Calculated properties

[r2SCAN+rVV10] Be₂MgN₂ in Pnma, #62: net magnetic moment μ = 0.00 μ_B/atom
[BEEF-vdW] LiScO₂ (lithium scandate) in I4₁/amd, #141: heat of formation = -3.04 eV per atom
[HSE06] ordered Na₀.₂₅Li₀.₇₅H in Pm3̄m, #221: calculated E_gap = 4.47 eV
[r²SCAN] Si: the Si(001) surface with 4 Cl and 2 Si added, structure 27499b: energy change from the start = -0.84 eV
[r²SCAN] MnCuAs (copper manganese arsenide) in Pnma, #62: net magnetic moment μ = 0.00 μ_B/atom
[r²SCAN] BCNiTm in P4/nmm, #129 (remark: 4f moments left out): net magnetic moment μ = 0.00 μ_B/atom
[a learned potential, on a structure that the potential relaxed and DFT didn't] Ag₄Ca₅Si₄ in Immm, #71: mean atomic volume of the structure optimised with a machine-learned potential and not with DFT = 22.82 Å3/atom, MLIP formation energy (MLIP-relaxed structure, no DFT relaxation) = -0.349 eV per atom, MLIP energy above competing phases (MLIP-relaxed structure, no DFT relaxation) = 49 meV per atom
[r2SCAN+rVV10] P₅Se₃Zr₄ in P4mm, #99: B0 = 119 GPa